Computed values

GFN1-xTB (tight binding) run on ordered WS1.75Se0.25 in Pm, uniaxial strain ε = -0.5% along [010] finished: theoretical smallest valence-to-conduction band gap at the same k-point = 1.913 eV
PBEsol run on WZ aluminum arsenide finished: mass density = 3.692 g/cc, lattice constant a = 4.009 angstrom, c = 6.588 angstrom, average Al-site bond length (4 nearest neighbors) = 2.460 angstrom; vs experimental value: AlAs (zincblende, F-43m): density 3.76 g/cm³ (calculated from lattice parameter)
HSE06 run on CsLuTi2O6 in Amm2, at 1.5 GPa finished: theoretical smallest valence-to-conduction band gap at the same k-point = 4.461 eV
revPBE run on ordered Ga0.5Al1.5BAs3 in Cm, ε_biax = -1.5% in the (001) plane finished: theoretical band gap Eg = 0.45 eV
PBEsol run on Ni3Cu3Al2 in P-4m2, ε_biax = -1% in the (110) plane finished: theoretical band gap Eg = 0.00 eV
LDA run on ordered Zr0.5Ti0.5NI in Pmm2 finished: mean atomic volume = 21.3 A^3/atom
LDA run on TaMoN2Br2 in P-6m2 finished: theoretical band gap Eg = 0.00 eV
LDA run on Sn2GeC in P-4m2 finished: average DOS within approximately ±0.2 eV of the Fermi level = 0.130 states/eV per atom
r2SCAN run on MoRhAl in Pmmm finished: average DOS within approximately ±0.2 eV of the Fermi level = 1.010 states/eV per atom, average Fermi velocity = 4.034 10⁵ m/s
r2SCAN run on ordered AlW0.5Mo0.5 in C2/m finished: minimum first-shell distance around W = 2.690 angstrom, longest W–neighbour distance in the first coordination sphere = 3.273 angstrom
PBEsol run on BaK2S2 in P-3m1, uniaxial strain ε = -0.5% along [11-20] finished: average transverse strain = 0.173 %
mBJ run on SrPbHf2O6 in P4/nbm finished: theoretical band gap Eg = 4.25 eV